First-principles data

the aqueous oxidation of the Ge-H bond of GeH2(SiH3)-H (a cluster model of SiGe) by H2O2, 3 further explicit waters, etchant at 1 mol/L, one-step oxidation by ωB97M-V/SMD//B3LYP-D4 (remark: this method missed its lab check; probably too high, as this functional overestimates saddles with a long O-O bond) -> electronic energy of the transition state relative to the separated reactants (Ge-O forms, H-O forms, Ge-H breaks, O-O breaks and 4 H transfers) 131.1 kJ/mol
the aqueous oxidation of the Ge-H bond of Ge(GeH3)(OH)2-H (a cluster model of germanium) by H2O2, 3 further explicit waters, etchant at 1 mol/L, one-step oxidation by ωB97M-V/SMD//B3LYP-D4 (remark: this method missed its lab check; probably too high, as this functional overestimates saddles with a long O-O bond) -> electronic energy of the transition state relative to the separated reactants (Ge-O forms, H-O forms, Ge-H breaks, O-O breaks and 4 H transfers) 111.4 kJ/mol
the aqueous cleavage of the Si-Si bond of Si(SiH3)2(OH)-SiH3 (a cluster model of silicon) by water (helped by H3PO4), 3 further explicit waters, etchant at 1 mol/L, direct path with no adduct by ωB97M-V/SMD//B3LYP-D4 (remark: this method missed its lab check) -> electronic energy of the transition state relative to the separated reactants (Si-O forms, Si-Si breaks and 3 H transfers) 66.3 kJ/mol, electronic energy of the post-reaction complex with respect to the separated reactants -114.0 kJ mol⁻¹
the aqueous oxidation of the Ge-H bond of Ge(GeH3)3-H (a cluster model of germanium) by peracetic acid, 3 further explicit waters, etchant at 1 mol/L, one-step oxidation by ωB97M-V/SMD//B3LYP-D4 (remark: this method missed its lab check; probably too high, as this functional overestimates saddles with a long O-O bond) -> electronic energy of the transition state relative to the separated reactants (Ge-O forms, H-O forms, Ge-H breaks and O-O breaks) 70.7 kJ/mol
wet-chemical step in which aqueous OH⁻ breaks the Si-Br bond on post-halogen-etch silicon (modeled as the cluster SiH2(SiH3)-Br), microsolvated by 3 additional H2O, c(etchant) = 1 mol/L, direct path without an adduct by ωB97M-V/SMD//B3LYP-D4 (remark: this method missed its lab check; no saddle was found, so a constrained structure stands in for it) -> electronic energy of the transition state relative to the separated reactants (Si-O forms, Si-Br breaks and H transfer) -22.1 kJ/mol
Si cluster model Si(SiH3)3-H undergoing Si-H oxidation by peroxyacetic acid in water, oxidation in a single elementary step, 1 molar etchant, 3 more waters included explicitly by ωB97M-V/SMD//B3LYP-D4 (remark: this method missed its lab check; probably too high, as this functional overestimates saddles with a long O-O bond) -> electronic energy of the transition state relative to the separated reactants (Si-O forms, H-O forms, Si-H breaks, O-O breaks and 2 H transfers) 99.2 kJ/mol
the aqueous oxidation of the Ge-H bond of GeH(GeH3)2-H (a cluster model of germanium) by peracetic acid, 3 further explicit waters, etchant at 1 mol/L, one-step oxidation by ωB97M-V/SMD//B3LYP-D4 (remark: this method missed its lab check; probably too high, as this functional overestimates saddles with a long O-O bond) -> electronic energy of the transition state relative to the separated reactants (Ge-O forms, H-O forms, Ge-H breaks, O-O breaks and 2 H transfers) 78.2 kJ/mol
cleavage of the Hf–O bond of the hafnium silicate cluster model HfF3-OSi(OH)3 by OH⁻ in water, 3 additional explicit water molecules, 1 M etchant, hydrolysis by ωB97M-V/SMD//B3LYP-D4 (remark: this method missed its lab check; no saddle was found, so a constrained structure stands in for it; includes the metal's uptake of water; the metal may hold too few waters; forms with a further bridge, which can be much lower, were left out) -> transition-state electronic energy for Hf–O bond cleavage relative to separated reactants -165.8 kJ mol⁻¹
oxidation of the Ge-Ge bond in the SiGe cluster model GeH(SiH3)2-GeH3 by aqueous H2O2, oxidation in a single elementary step, 1 molar etchant, 3 more waters included explicitly by ωB97M-V/SMD//B3LYP-D4 (remark: this method missed its lab check; probably too high, as this functional overestimates saddles with a long O-O bond) -> electronic energy of the transition state relative to the separated reactants (2 Ge-O bonds form, Ge-Ge breaks, O-O breaks and 4 H transfers) 135.3 kJ/mol
aqueous oxidation of the Si-H bond of SiH(SiH3)2-H (a cluster model of silicon) by H2O2 with HF, 3 extra waters included explicitly, relative to the preassociated etchant at 1 M, single-step oxidation path by ωB97M-V/SMD//B3LYP-D4 (remark: this method missed its lab check; probably too high, as this functional overestimates saddles with a long O-O bond) -> electronic energy of the transition state relative to the separated reactants (Si-O forms, H-O forms, Si-H breaks, O-O breaks and 2 H transfers) 130.0 kJ/mol